formula  space group  functional  result
YPSe2S2  P-1  r2SCAN+rVV10  elastic tensor component C24 -0.6 GPa; elastic tensor component C25 0.3 GPa; elastic tensor component C26 1.9 GPa; elastic tensor component C34 4.3 GPa; elastic tensor component C35 -0.6 GPa; elastic tensor component C36 -0.4 GPa
Y4BiPSe2  P2/m, no. 10  r2SCAN+rVV10  elastic tensor component C11 136 GPa; elastic tensor component C12 38.7 GPa; elastic tensor component C13 53.4 GPa; elastic tensor component C22 142 GPa; elastic tensor component C23 56.3 GPa; elastic tensor component C33 126 GPa
SrYAgS3  C2/m, no. 12  r²SCAN  elastic tensor component C46 -0.7 GPa
MoNi5  P-62m, no. 189  r²SCAN  elastic tensor component C11 383 GPa; elastic tensor component C12 200 GPa; elastic tensor component C13 166 GPa; elastic tensor component C33 355 GPa; elastic tensor component C44 58.9 GPa
NaSbP2S6  P2_1, no. 4  r²SCAN  elastic tensor component C11 31.3 GPa; elastic tensor component C12 12.3 GPa; elastic tensor component C13 10.5 GPa; elastic tensor component C22 22.5 GPa; elastic tensor component C23 12.6 GPa; elastic tensor component C33 26.0 GPa
Hf3N  R-3c, no. 167  r²SCAN  elastic tensor component C11 270 GPa; elastic tensor component C12 110 GPa; elastic tensor component C13 101 GPa; elastic tensor component C33 277 GPa; elastic tensor component C44 97.5 GPa; elastic tensor component C14 -10.6 GPa
FeAsS  P21/c  r²SCAN  elastic tensor component C11 335 GPa; elastic tensor component C12 55.1 GPa; elastic tensor component C13 62.0 GPa; elastic tensor component C22 377 GPa; elastic tensor component C23 44.6 GPa; elastic tensor component C33 339 GPa
NiRh4Pt4  I4/mmm, no. 139  r²SCAN  elastic tensor component C11 417 GPa; elastic tensor component C12 135 GPa; elastic tensor component C13 197 GPa; elastic tensor component C33 365 GPa; elastic tensor component C44 135 GPa; elastic tensor component C66 88.3 GPa
FeV(PO4)2F2  P-1  r2SCAN+U  elastic tensor component C24 26.9 GPa; elastic tensor component C25 14.7 GPa; elastic tensor component C26 39.9 GPa; elastic tensor component C34 9.4 GPa; elastic tensor component C35 -10.2 GPa; elastic tensor component C36 30.4 GPa
TiZn16  Cmcm, no. 63  r²SCAN  elastic tensor component C44 37.1 GPa; elastic tensor component C55 50.6 GPa; elastic tensor component C66 39.6 GPa
AgTiMoO6  P1  r²SCAN  elastic tensor component C11 119 GPa; elastic tensor component C12 63.6 GPa; elastic tensor component C13 63.8 GPa; elastic tensor component C22 242 GPa; elastic tensor component C23 119 GPa; elastic tensor component C33 242 GPa
La2ZnO4  Pnma, no. 62  r²SCAN  elastic tensor component C44 25.2 GPa; elastic tensor component C55 50.7 GPa; elastic tensor component C66 38.5 GPa
Mn2FeAl  Pmmm, no. 47  r²SCAN  elastic tensor component C44 118 GPa; elastic tensor component C55 118 GPa; elastic tensor component C66 94.1 GPa
NbCr2P  Cmcm  r²SCAN  elastic tensor component C11 223 GPa; elastic tensor component C12 92.0 GPa; elastic tensor component C13 119 GPa; elastic tensor component C22 306 GPa; elastic tensor component C23 83.7 GPa; elastic tensor component C33 230 GPa
K3Fe2Cl9  P-3m1, no. 164  r2SCAN+U+rVV10  elastic tensor component C11 50.5 GPa; elastic tensor component C12 18.3 GPa; elastic tensor component C13 13.6 GPa; elastic tensor component C33 46.7 GPa; elastic tensor component C44 10.8 GPa; elastic tensor component C14 3.2 GPa
LiSrBO3  P2_1/c, no. 14  r²SCAN  elastic tensor component C11 76.8 GPa; elastic tensor component C12 71.1 GPa; elastic tensor component C13 41.9 GPa; elastic tensor component C22 157 GPa; elastic tensor component C23 56.0 GPa; elastic tensor component C33 178 GPa